First-principles data

barium zinc rhodium oxide (Ba2ZnRhO6) (Fm-3m, no. 225) by r2SCAN and HSE06 -> wavenumber of the most intense infrared band 543 cm-1, integrated molar absorption coefficient of the strongest IR band 5109 km/mol, ΣI_IR 11912 km/mol, highest LO frequency of the IR-active modes 661 cm-1
MgGa2SiAs4 (I-42m, no. 121), calculated at 300 K by r2SCAN -> 50% quantile of the κL-weighted phonon frequency distribution for a 100 nm grain size 72 cm-1, 90% quantile of the κL-weighted phonon frequency distribution for a 100 nm grain size 160 cm-1
TlMo2O2Cl7 (Pmmn, no. 59) by r2SCAN+U+rVV10 and HSE06 -> wavenumber of the most intense infrared band 1034 cm-1, integrated molar absorption coefficient of the strongest IR band 651 km/mol, ΣI_IR 2234 km/mol, highest LO frequency of the IR-active modes 1050 cm-1
yttrium indium selenide (YInSe3) (P3m1, no. 156), calculated at 600 K by r2SCAN+rVV10 -> κ_lat 2.6 W m-1 K-1, phonon thermal conductivity of the isotopically pure crystal 2.6 W m-1 K-1, κL at 100 nm grain size 2.0 W m-1 K-1, lattice thermal diffusivity (D_lat) 1.8 mm²/s, constant-volume volumetric heat capacity ρc_v 1.43 MJ/(m³ K), heat-capacity-weighted phonon–phonon linewidth in per cent of frequency 3.0
Na3VO3S (R3c, no. 161), p-type carriers by r2SCAN with spin–orbit coupling (remark: The holes are so heavy that they may hop rather than move in bands, which the calculation assumes) -> 300 K Seebeck coefficient when doped to 1e+18 carriers per cubic centimeter 772 uV/K, 300 K Seebeck coefficient when doped to 1e+19 carriers per cubic centimeter 574 uV/K, 300 K Seebeck coefficient when doped to 1e+20 carriers per cubic centimeter 377 uV/K, 300 K Seebeck coefficient when doped to 1e+21 carriers per cubic centimeter 187 uV/K
CuMn2GeS4 (I-42m, no. 121) by r2SCAN (remark: may be too low, without LO-TO splitting) -> frequency of the highest phonon mode 313 cm-1
strontium copper oxide (SrCu3O4) (Cmmm, no. 65) by r2SCAN -> percent a-axis strain at 1% volumetric strain 0.10, Δb/b (%) per 1% ΔV/V 0.09, % change in c per 1% change in cell volume 0.81
barium yttrium indium sulfide (Ba2YInS5) (Cmc2_1, no. 36), conduction-band electrons by r2SCAN with spin–orbit coupling -> 300 K Seebeck coefficient when doped to 1e+18 carriers per cubic centimeter -366 uV/K, 300 K Seebeck coefficient when doped to 1e+19 carriers per cubic centimeter -181 uV/K, 300 K Seebeck coefficient when doped to 1e+20 carriers per cubic centimeter -64 uV/K
CdIn2Se4 (I-42m) by r2SCAN -> average total dielectric constant (electronic + ionic) 10.3, average polar phonon energy 23 meV, ⟨ħω_ph⟩ 16 meV
Pb4ZrTi3O12 (I4mm) by r2SCAN -> percent a-axis strain at 1% volumetric strain -0.11, % change in c per 1% change in cell volume 1.22
BiAl2Te4 (P4/nnc) by r2SCAN+rVV10 -> r.m.s. amplitude of thermal vibration of Bi along the c-axis at T = 298 K 0.124 angstrom, rms vibrational amplitude of bismuth in a direction perpendicular to c at 298 K 0.130 angstrom, r.m.s. amplitude of thermal vibration of Al along the c-axis at T = 298 K 0.100 angstrom, rms vibrational amplitude of aluminum in a direction perpendicular to c at 298 K 0.127 angstrom, r.m.s. amplitude of thermal vibration of Te along the c-axis at T = 298 K 0.113 angstrom, rms vibrational amplitude of tellurium in a direction perpendicular to c at 298 K 0.121 angstrom
chalcopyrite CdSiSb2, calculated at 300 K by r2SCAN+rVV10 -> frequency below which phonons contribute 50% of κL 27 cm-1, frequency below which phonons contribute 90% of κL 87 cm-1
intermetallic DyCuCd (P-62m, no. 189) by r2SCAN -> maximum phonon energy 24 meV
ST12 germanium by r2SCAN with spin–orbit coupling (remark: The undoped crystal's own electrons and holes change the coefficient by 10 μV/K or more up to 10¹⁸ per cm³ at 600 K and up to 10¹⁹ at 900 K, and the second set's often at heavier doping and lower temperature too. Those values hang on the gap, and on giving electrons and holes the same relaxation time. r2SCAN usually makes a gap too narrow. HSE06 gives these bands a gap of 0.93 eV) -> undoped Seebeck coefficient at 600 K in the density-of-states scattering model -567 uV/K, undoped Seebeck coefficient at 900 K in the density-of-states scattering model -375 uV/K
zinc titanium oxide (Zn3Ti2O7) (Cmc2_1, no. 36) by r2SCAN -> wavenumber shift per unit pressure of the highest-lying mode 3.2 cm-1/GPa, −d ln ω_max/d ln V 0.71, bulk modulus 169 GPa
ZnIn2TeSe3 (P1, no. 1) by HSE06 with spin–orbit coupling -> undoped electrical conductivity over relaxation time along the best-conducting direction at 900 K 0.00035 ×10¹⁸ per Ω m s, relaxation-time-normalized conductivity at 900 K (undoped, second-highest principal value) 0.00021 ×10¹⁸ per Ω m s, smallest principal value of intrinsic σ/τ at 900 K 0.00019 ×10¹⁸ per Ω m s
intermetallic PrNiGa (Pnma, no. 62) by r2SCAN -> superconducting Tc at mu* = 0.10 in the absence of 4f moments 2.2 K, superconducting Tc at mu* = 0.16 in the absence of 4f moments 0.83 K
calcium zirconium molybdenum oxide (Ca2ZrMoO6) (P2_1/c, no. 14) by r2SCAN+U and HSE06 -> static εr 26.2
HgGaSbTe (R3m), holes by HSE06 with spin–orbit coupling -> 600 K Seebeck coefficient when doped to 1e+18 carriers per cubic centimeter -25 uV/K, 600 K Seebeck coefficient when doped to 1e+19 carriers per cubic centimeter 173 uV/K, 600 K Seebeck coefficient when doped to 1e+20 carriers per cubic centimeter 119 uV/K
strontium silver selenide (SrAg2Se2) (P-3m1, no. 164) by HSE06 with spin–orbit coupling -> intrinsic carrier density at 900 K 4.5e+15 cm⁻³
orthorhombic tin selenide (Pnma, no. 62), Sn 3d level, reference: white tin, in space group 141 by r2SCAN -> binding energy relative to the valence band maximum 485.45 eV, XPS chemical shift 0.55 eV, core-level binding energy shift due to initial-state effects -0.21 eV, core-level shift due to final-state effects 0.75 eV
zinc tin oxide (Zn3Sn2O7) (Cmc2_1, no. 36) by r2SCAN -> optical permittivity ε_opt 4.42, RI 2.10, birefringence 0.018, below-bandgap Fresnel reflectance 0.126, electronic dipole polarizability 16.9 Å³ per formula unit, highest LO frequency of the IR-active modes 710 cm-1
SiSeS (Ima2), at 600 K by r2SCAN+rVV10 -> κ_lat 2.0 W m-1 K-1, phonon thermal conductivity of the isotopically pure crystal 2.1 W m-1 K-1, κL at 100 nm grain size 1.7 W m-1 K-1, lattice thermal diffusivity (D_lat) 1.4 mm²/s, constant-volume volumetric heat capacity ρc_v 1.51 MJ/(m³ K), heat-capacity-weighted phonon–phonon linewidth in per cent of frequency 4.7
HgMoO4 (C2/c), at 600 K by r2SCAN -> frequency below which phonons contribute 50% of κL 45 cm-1, frequency below which phonons contribute 90% of κL 463 cm-1